{"compound": "Zr2Pd9Ge", "space_group": "P4/mmm", "system": "neutral Ge-on-Pd antisite (site 2 of 4), 24-atom cell", "method": "HISS", "density of states within about 0.4 eV of the Fermi level [states/eV per atom]": 0.380}
{"compound": "Mg12Sc", "space_group": "I4/mmm", "system": "Zn substituting for Mg (10-fold site), 2.08% Zn", "method": "DFT-HSE06", "density of states within about 0.4 eV of the Fermi level [states/eV per atom]": 0.390}
{"compound": "hexagonal pentacopper silicide", "space_group": "No. 189", "method": "vdW-DF2", "density of states within about 0.4 eV of the Fermi level [states/eV per atom]": 0.322}
{"compound": "trigonal Ni-Cu-Al compound Ni3CuAl6", "space_group": "No. 156", "method": "r2SCAN+SOC", "density of states within about 0.4 eV of the Fermi level [states/eV per atom]": 0.215}
{"compound": "delta3-molybdenum mononitride", "system": "substitutional potassium impurity at the molybdenum site (K_{Mo}) (site 2 of 2), 1 in 16", "method": "vdW-DF3-opt2", "remark": "doubtful: the cells may differ in a second way, such as a distortion that only some of them made, so their differences needn't come from the stated change", "density of states within about 0.4 eV of the Fermi level [states/eV per atom]": 0.394}
{"compound": "tetragonal Zr-Ag-In compound Zr2AgIn", "space_group": "No. 139", "system": "neutral zirconium-on-indium antisite defect (Zr_{In}), 32-atom cell", "method": "DFT-PBEsol", "density of states within about 0.4 eV of the Fermi level [states/eV per atom]": 0.991}
{"compound": "monoclinic Sr-Mg-In compound Sr3Mg2In9", "space_group": "No. 12", "system": "substitutional germanium impurity at the indium site (Ge_{In}) (8-fold site), 1 in 18", "method": "DFT-PBEsol", "density of states within about 0.4 eV of the Fermi level [states/eV per atom]": 0.389}
{"compound": "Ta2NbC3", "space_group": "P-3m1", "method": "HSE12s", "density of states within about 0.4 eV of the Fermi level [states/eV per atom]": 0.253}
{"compound": "trigonal Pd-Ni-In compound PdNi3In6", "space_group": "No. 156", "system": "neutral missing indium atom (v_{In}) (site 4 of 6), 30-atom cell", "method": "vdW-DF3-opt2", "density of states within about 0.4 eV of the Fermi level [states/eV per atom]": 0.407}
{"compound": "monoclinic titanium molybdenum silicide Ti2Mo3Si4", "space_group": "No. 14", "system": "substitutional bismuth impurity at the silicon site (Bi_{Si}) (next to 4 Mo, 1 Si and 4 Ti), 1 in 16", "method": "r2SCAN+SOC", "density of states within about 0.4 eV of the Fermi level [states/eV per atom]": 0.670}
{"compound": "Cu3PS4", "space_group": "P-43m", "system": "neutral S-on-P antisite, 32-atom cell", "method": "DFT-PBEsol", "density of states within about 0.4 eV of the Fermi level [states/eV per atom]": 0.362}
{"compound": "tetragonal potassium sodium chromium oxide KNa2CrO4", "space_group": "No. 121", "method": "AM05", "density of states within about 0.4 eV of the Fermi level [states/eV per atom]": 0.338, "spin polarisation near the Fermi level [%]": 96.75, "largest spin moment on one atom [μB]": 0.875}